Within HSE06 on r2SCAN geometries, an O atom (bonded to 1 In, 1 Ga and 1 Zn; 3.71 Å from the defect) at interstitial H (charge -1; as a hydroxyl; nearest metals In at 2.6 Å, In at 2.6 Å, Ga at 2.7 Å, In at 2.7 Å and Ga at 3.0 Å) in a-In–Ga–Zn–O with cation ratio In:Ga:Zn = 3:2:1 (remark: such values missed their lab check; a learned potential made the glass; it may ionize in a larger cell; metals trap two of the electrons, and in HSE06 such forms are almost never as stable as charge +1; the sign means little, as η is near 1) is found to have a quadrupole coupling C_Q of ¹⁷O of -3.50 MHz.